{"formula": "amorphous SiO2 with 4.1 OH per nm²", "case": "reaction O-H* + Ru(EtCp)2 → O-Ru(EtCp)* + EtCpH (Ru(EtCp)2 = bis(ethylcyclopentadienyl)ruthenium) at a full inhibitor layer of (3-aminopropyl)triethoxysilane (bound by APTES + H* → SiC7H18NO2* + C2H6O; 1.4 per nm²), 1.45 nm² cell, gas at 10 Pa", "xc": "transition-state theory on optB88-vdW//r²SCAN+rVV10", "remark": "not checked against measurements; an unconfirmed saddle; one patch of a glass that a learned potential made; the slab has a lower form; with estimated vibrations", "Arrhenius activation energy for reaction from the adsorbed state (250 °C) [eV]": 2.55, "log10 of the rate constant from the adsorbed state in s⁻¹ at 250 °C": -13.5, "decadic logarithm of the reverse reaction rate constant, k in s⁻¹, at 250 °C": 6.7, "log10 of the probability of reaction per gas-surface collision at 250 °C": -22.0}
{"formula": "amorphous Si3N4 with 4.3×10¹⁴ cm⁻² NH2 and 4.3×10¹⁴ cm⁻² NH", "case": "reaction [C2H4S2]H* + MoCl5 → [C2H4S2]MoCl4* + HCl at a full inhibitor layer of 1,2-ethanedithiol (bound by ethanedithiol + NH2* → C2H5S2* + NH3; 3.4 per nm²), less one molecule per cell,, 1.16 nm² slab cell, gas phase at 10 Pa", "xc": "transition-state theory on optB88-vdW//r²SCAN+rVV10", "remark": "not checked against measurements; its edge-sharing tetrahedra may be unusually reactive; one patch of a glass that a learned potential made; the reference layer relaxed to a lower form; the slab has a lower form; with estimated vibrations", "Arrhenius activation energy for reaction from the adsorbed state (400 °C) [eV]": 0.69, "log10 of the rate constant from the adsorbed state in s⁻¹ at 400 °C": 8.0, "decadic logarithm of the reverse reaction rate constant, k in s⁻¹, at 400 °C": 9.9, "log10 of the probability of reaction per gas-surface collision at 400 °C": -0.1}